Simulation summary

[DFT (PBEsol)] YPd2Ge2 [I4/mmm], uniaxially strained by +1% along [100], zero transverse strain (remark: without LO-TO splitting): highest zone-center phonon frequency = 264 cm⁻¹
[r2SCAN meta-GGA] YGaF6 [Fm-3m] (remark: without LO-TO splitting): highest zone-center phonon frequency = 654 cm⁻¹